Simulation summary

Compound	System	Functional	Remark	Lower limit of lg(r_TaN(100)/r_SiO2) at 150 °C	Upper limit of the base-10 logarithm of the uptake rate on TaN(100) relative to SiO2 at 150 °C
bare cubic TaN(100), distorted versus amorphous SiO2 with 4.1 OH per nm²	initial uptake of (2,4-dimethylpentadienyl)(ethylcyclopentadienyl)ruthenium with no inhibitor, precursor at 10 Pa	transition-state theory on rev-vdW-DF2//r2SCAN+rVV10 (no better than guessing on published processes)	this method missed its lab check on sticking probabilities; first steps on ideal surfaces, not a film's selectivity; one patch of a glass that a learned potential made; the limits are for a further step that takes 1 s or no time; the slab has a lower form; this approach missed its lab check on selectivity; uptake on SiO2 is rough; uptake on TaN(100) may be too high	0.1	9.6